compound  case  theory  remark  q (E_VBM ≤ EF ≤ E_CBM, Si0.75Ge0.25) [e]
an O vacancy near the interface of SiO2 on Si0.75Ge0.25(001) strained to Si  0.2 Å into the Si0.75Ge0.25 from interface 2, at a site bonded to 2 Si  HISS  one site in one model; shallow levels aren't counted  0.00
a Si dangling bond (backed by two Ge and one O) with added F near the interface of HfO2/SiO2 on Si0.75Ge0.25(001) strained to Si  0.4 Å into the Si0.75Ge0.25 from interface 4, the lower (001) face of Si0.75Ge0.25 against SiO2  r²SCAN  one site in one model; shallow levels aren't counted; a lower structure may be missing  0.00